First-principles data

| Formula | Symmetry | Case | Theory | Remark | Anisotropic component (A∥ − A_iso)/2 of the ⁹¹Zr hyperfine tensor [MHz] |
|---|---|---|---|---|---|
| monoclinic zirconia | P21/c | Ga_{Zr}-N_{O} complex, charge -1, spin 1/2, on the O site with 3 Zr at a mean 2.09 Å, about C1 symmetry, nucleus: Zr with 6 O at 2.05 to 2.30 Å and 1 N at 2.21 Å, 2.21 Å from the atom with the most spin | r²SCAN on HSE06 geometries | this charge is never the stable one; the isotropic part lacks core polarization; in a test radical the isotropic part was over 25% off the all-electron value | 0.57 |